| formula | symmetry | system | method | E_vac − EF [eV] |
|---|---|---|---|---|
| ScSnO2 | R-3m | (0001) surface | r2SCAN+rVV10 | 3.07 |